First-principles data

Formula; Symmetry; Method; Average volume per atom [Å^3/atom]
Zr2Al3; P4/m; PET-MAD-S 1.6 (machine-learned potential); 18.6